Simulation summary

According to r2SCAN+D3(BJ), a 2D form of SbSeCl (space group P3m1, No. 156) (4 layers) has an average nearest-neighbor distance ⟨dNN⟩ of 2.803 Å, a z_max − z_min of the atomic positions of 21.77 Å and an average layer-to-layer distance of 6.175 Å.
At the DFT-r2SCAN level, a (100)-oriented YB₂C surface (space group Pbam, No. 55) (6.7 Å film) shows an average nearest-neighbor distance ⟨dNN⟩ of 1.811 Å, a distance between the top and bottom atomic planes of the slab of 5.790 Å and a shortest interatomic distance of 1.511 Å.
At the DFT-r2SCAN level, a (001)-oriented NaCl surface (11.2 Å film) shows an average nearest-neighbor distance ⟨dNN⟩ of 2.775 Å, a distance between the top and bottom atomic planes of the slab of 8.494 Å and a shortest interatomic distance of 2.756 Å.
At the DFT-HSE06 level, a (001)-oriented perovskite YGaO₃ surface (space group Pnma, No. 62) (7.9 Å film) shows an average nearest-neighbor distance ⟨dNN⟩ of 2.002 Å, a distance between the top and bottom atomic planes of the slab of 7.009 Å and a shortest interatomic distance of 1.888 Å.